First-principles data

We ran HSE06 on an Al–N defect pair (Al(La)–N(O)) in A-type lanthana (in its lowest form at each charge) (remark: not checked against measurements) and found that its change in formation energy at a hydrostatic volume change of -1.5% (charge -1, Fermi level at the valence band top) is -22 meV, its change in formation energy at a hydrostatic volume change of +1.5% (charge -1, Fermi level at the valence band top) is -4 meV, its change in formation energy at -2% biaxial strain in the (001) plane (charge -1, Fermi level at the valence band top) is -421 meV, its change in formation energy at +2% biaxial strain in the (001) plane (charge -1, Fermi level at the valence band top) is 151 meV, its change in formation energy at -1% strain under uniaxial stress along [100] in the most favourable orientation (charge -1, Fermi level at the valence band top) is -64 meV and its change in formation energy at +1% strain under uniaxial stress along [100] in the most favourable orientation (charge -1, Fermi level at the valence band top) is 3 meV.
We ran HSE06 on a Ca–Zr defect pair (Ca(Y)–Zr(Y)) in C-type yttria (in its lowest form at each charge) (remark: the supercell may bias an open shell's anisotropy; not checked against measurements) and found that its change in formation energy at a hydrostatic volume change of -1.5% (charge +1, Fermi level at the valence band top) is -57 meV, its change in formation energy at a hydrostatic volume change of +1.5% (charge +1, Fermi level at the valence band top) is 51 meV, its change in formation energy at -2% biaxial strain in the (001) plane in the most favourable orientation (charge +1, Fermi level at the valence band top) is -98 meV, its change in formation energy at +2% biaxial strain in the (001) plane in the most favourable orientation (charge +1, Fermi level at the valence band top) is 46 meV, its change in formation energy at -1% strain under uniaxial stress along [110] in the most favourable orientation (charge +1, Fermi level at the valence band top) is -39 meV and its change in formation energy at +1% strain under uniaxial stress along [110] in the most favourable orientation (charge +1, Fermi level at the valence band top) is 3 meV.
When Cd on Ga's site next to interstitial F in wurtzite GaN (P63mc) (in its lowest form at each charge) is calculated with HSE06 (remark: the spin is unsure; not checked against measurements), the change in formation energy at a hydrostatic volume change of -1.5% (charge 0) is 364 meV, the change in formation energy at a hydrostatic volume change of +1.5% (charge 0) is -354 meV, the change in formation energy at -2% biaxial strain in the (001) plane (charge 0) is 493 meV, the change in formation energy at +2% biaxial strain in the (001) plane (charge 0) is -529 meV, the change in formation energy at -1% strain under uniaxial stress along [100] in the most favourable orientation (charge 0) is 74 meV and the change in formation energy at +1% strain under uniaxial stress along [100] in the most favourable orientation (charge 0) is -96 meV.
When a Mg–vacancy defect pair (Mg(Sc)–V(Sc)) in cubic scandia (in its lowest form at each charge) is calculated with HSE06 (remark: the spin is unsure; not checked against measurements), the change in formation energy at a hydrostatic volume change of -1.5% (charge 0) is 31 meV, the change in formation energy at a hydrostatic volume change of +1.5% (charge 0) is -54 meV, the change in formation energy at -2% biaxial strain in the (001) plane in the most favourable orientation (charge 0) is -87 meV, the change in formation energy at +2% biaxial strain in the (001) plane in the most favourable orientation (charge 0) is -209 meV, the change in formation energy at -1% strain under uniaxial stress along [110] in the most favourable orientation (charge 0) is -91 meV and the change in formation energy at +1% strain under uniaxial stress along [110] in the most favourable orientation (charge 0) is -81 meV.
When an Y–H defect pair (Y(Zr)–H(i)) in tetragonal ZrSiO4 (zirconium orthosilicate) (I41/amd) (in its lowest form at each charge) is calculated with HSE06 (remark: not checked against measurements), the change in formation energy at a hydrostatic volume change of -1.5% (charge 0) is 209 meV, the change in formation energy at a hydrostatic volume change of +1.5% (charge 0) is -208 meV, the change in formation energy at -2% biaxial strain in the (001) plane (charge 0) is 426 meV, the change in formation energy at +2% biaxial strain in the (001) plane (charge 0) is -385 meV, the change in formation energy at -1% strain under uniaxial stress along [100] in the most favourable orientation (charge 0) is 66 meV and the change in formation energy at +1% strain under uniaxial stress along [100] in the most favourable orientation (charge 0) is -130 meV.
We ran HSE06 on a vacancy–H defect pair (V(Ga)–H(i)) in ZB gallium(III) arsenide (in its lowest form at each charge) (remark: the spin is unsure) and found that its change in formation energy at a hydrostatic volume change of -1.5% (charge 0) is -42 meV, its change in formation energy at a hydrostatic volume change of +1.5% (charge 0) is 25 meV, its change in formation energy at -2% biaxial strain in the (001) plane in the most favourable orientation (charge 0) is -127 meV, its change in formation energy at +2% biaxial strain in the (001) plane in the most favourable orientation (charge 0) is -21 meV, its change in formation energy at -1% strain under uniaxial stress along [110] in the most favourable orientation (charge 0) is -39 meV and its change in formation energy at +1% strain under uniaxial stress along [110] in the most favourable orientation (charge 0) is -11 meV.
We ran HSE06 on Ca on Al's site next to interstitial H in wurtzite AlN (P63mc) (in its lowest form at each charge) (remark: the pair may not be bound; not checked against measurements) and found that its change in formation energy at a hydrostatic volume change of -1.5% (charge -2, Fermi level at the valence band top) is 329 meV, its change in formation energy at a hydrostatic volume change of +1.5% (charge -2, Fermi level at the valence band top) is -325 meV, its change in formation energy at -2% biaxial strain in the (001) plane (charge -2, Fermi level at the valence band top) is 1036 meV, its change in formation energy at +2% biaxial strain in the (001) plane (charge -2, Fermi level at the valence band top) is -1099 meV, its change in formation energy at -1% strain under uniaxial stress along [100] in the most favourable orientation (charge -2, Fermi level at the valence band top) is 191 meV and its change in formation energy at +1% strain under uniaxial stress along [100] in the most favourable orientation (charge -2, Fermi level at the valence band top) is -208 meV.
We ran HSE06 on a Mg–H defect pair (Mg(Si)–H(i)) in quartz (silicon dioxide) (P3221) (in its lowest form at each charge) (remark: the supercell may bias an open shell's anisotropy; not checked against measurements) and found that its change in formation energy at a hydrostatic volume change of -1.5% (charge 0) is 86 meV, its change in formation energy at a hydrostatic volume change of +1.5% (charge 0) is -88 meV, its change in formation energy at -2% biaxial strain in the (001) plane (charge 0) is 281 meV, its change in formation energy at +2% biaxial strain in the (001) plane (charge 0) is -323 meV, its change in formation energy at -1% strain under uniaxial stress along [100] in the most favourable orientation (charge 0) is 11 meV and its change in formation energy at +1% strain under uniaxial stress along [100] in the most favourable orientation (charge 0) is -109 meV.